Computed values

In2Ga2PSb3 (space group P3m1), +0.8% uniaxial strain along [0001] | PET-OMAD-S (machine-learned potential) (remark: without LO-TO splitting) | highest-frequency Γ mode without LO–TO splitting: 298 cm-1